Computed values

Au1 In2 Zr3 (No. 123) was studied in DFT (r2SCAN), where its real dielectric function ε_1(633 nm) equals 0.48 and its ε″(633 nm) equals 15. YVO4 (I41/amd) was studied in DFT (r2SCAN), where its conduction-band effective mass parallel to the ab plane equals 1.4 mₑ and its electron mass parallel to the c-axis equals 1.0 mₑ. Within DFT (r2SCAN), Cu2 Gd1 Sn2 (No. 129) is found to have a D(E_F) with spin-orbit interaction of 0.30 per eV per atom. Au1 Te3 Th1 Tl1 (No. 63) was studied in r2SCAN+rVV10, where its per-atom electron population of the occupied Th(5f) states equals 0.6, its occupied Th 5f band center relative to the valence band maximum equals -1.28 eV, its per-atom electron population of the occupied Te(5s) states equals 1.7, its occupied Te 5s band center relative to the valence band maximum equals -10.86 eV, its per-atom electron population of the occupied Te(5p) states equals 4.4 and its occupied Te 5p band center relative to the valence band maximum equals -2.30 eV. Cs3Cr2O8H (C2/m) was studied in DFT (r2SCAN), where its chromium electric field gradient (V_zz) equals 2.26 ×10²¹ V/m², its EFG asymmetry parameter η at the Cr site equals 0.02, its magnitude of e²qQ/h at the Cr site equals 8.19 MHz, its highest Cr NQR frequency equals 4.09 MHz, its hydrogen electric field gradient (V_zz) equals 0.50 ×10²¹ V/m² and its EFG asymmetry parameter η at the H site equals 0.26. Within DFT (r2SCAN), Mo1 Nb2 Rh1 (No. 123) is found to have a ρλ along the worst axis of 9.83 ×10⁻¹⁶ Ω m². Within DFT (r2SCAN), monoclinic Cu2SnS3 is found to have a 3d-projected local density of states at the Fermi level per eV per copper atom of 0.008, a 5s-projected local density of states at the Fermi level per eV per tin atom of 0.00, a 5p-projected local density of states at the Fermi level per eV per tin atom of 0.001 and a 3p-projected local density of states at the Fermi level per eV per sulfur atom of 0.005. Within r2SCAN+rVV10, Sb2 Si1 Sr5 (No. 62) is found to have a C44 of 28.3 GPa, a C55 of 17.8 GPa and a C66 of 26.9 GPa. Within r2SCAN+rVV10, Tl3Y2PuSe6 (C2/m) is found to have a per-atom electron population of the occupied Tl(6s) states of 1.9, an occupied Tl 6s band center relative to the valence band maximum of -4.77 eV, a per-atom electron population of the occupied Tl(6p) states of 0.9, a per-atom electron population of the occupied Y(4d) states of 1.7, a per-atom electron population of the occupied Pu(6d) states of 2.1 and a per-atom electron population of the occupied Pu(5f) states of 5.3. Ag1 Ni2 Zn3 (No. 123) was studied in DFT (r2SCAN), where its incompressibility equals 138 GPa. Within r2SCAN+rVV10, Tl2SrUS4 (P2/m) is found to have a VB1–VB2 splitting in the spin channel of the VBM of 0.34 eV. Within r2SCAN+rVV10, Dy1 K3 Pm2 Se6 (No. 12) is found to have a m_e* along a of 0.46 mₑ, an effective electron mass in the b direction of 0.46 mₑ and an effective mass of electrons along the ab-plane normal of 0.72 mₑ.